Calculated properties

The S_Si–Zn_Si center in c-Si (charge +1, spin 1/2, about Cs symmetry, nucleus: Si with 3 Si at 2.33 to 2.35 Å and 1 Zn at 2.34 Å, 3.97 Å from the atom with the most spin) was studied in DD-PBE0 on HSE06 geometries (remark: probably depends on the cell's size; rough, as it's sensitive to the k-mesh; the isotropic part lacks core polarization), where its ²⁹Si isotropic hyperfine coupling constant equals 8.19 MHz and its ²⁹Si anisotropic hyperfine parameter b (with A∥ = a + 2b) equals -1.35 MHz.
Within PBEsol on HSE06 geometries, a defect pair of S incorporated on the C sublattice and vanadium incorporated on the Si sublattice in 4H-SiC (4H polytype, charge +1, spin 1, on the quasi-cubic site of C and the quasi-cubic site of Si, about C3v symmetry, nucleus: Si with 3 C at 1.84 to 1.85 Å and 1 S at 2.18 Å, 3.73 Å from the atom with the most spin, mean of 3 alike) (remark: the isotropic part lacks core polarization) is found to have a ²⁹Si isotropic hyperfine coupling constant of -10.5 MHz and a ²⁹Si anisotropic hyperfine parameter b (with A∥ = a + 2b) of -1.02 MHz.